Calculated properties

1. ordered GeTe0.25Se0.75 (No. 160), +1.2% [0001] uniaxial strain: PBEsol average lateral strain -0.252 %
2. MgScGaO4 (No. 160), -0.5% [0001] uniaxial strain: PBEsol average lateral strain 0.150 %
3. ordered AlAs0.5P0.5 (No. 115), +3% [001] uniaxial strain: LDA average lateral strain -0.968 %
4. ordered Sc0.4In0.4Al0.2N (No. 107), +0.8% [001] uniaxial strain: PBE average lateral strain -0.220 %
5. delta2-molybdenum mononitride, -2% [1-100] uniaxial strain: PBE average lateral strain 0.488 %
6. Ta2CN (P-6m2), -1.2% uniaxial strain along [0001]: PBE average lateral strain 0.196 %
7. MgZnO2 (P3m1), -2.4% uniaxial strain along [11-20]: PBE average lateral strain 0.820 %
8. KLaHf2O6 (No. 121), -1.5% [001] uniaxial strain: PBEsol average lateral strain 0.439 %